Simulation summary

crystal; space group; case; method; energy in BEEF-vdW above the mixture of its competing phases [meV per atom]
La-Ti-Rh compound LaTi2Rh2; I4/mmm, tetragonal; compare: mixture; BEEF-vdW against the same mixture relaxed again; 56
V3W3Si2; R32; compare: mixture; BEEF-vdW against the same mixture relaxed again; 9
lanthanum metaphosphate; C222_1, orthorhombic; compare: mixture; BEEF-vdW against the same mixture relaxed again; -14
cobalt antimony sulfide; P2_13, cubic; compare: mixture; BEEF-vdW against the same mixture relaxed again; -99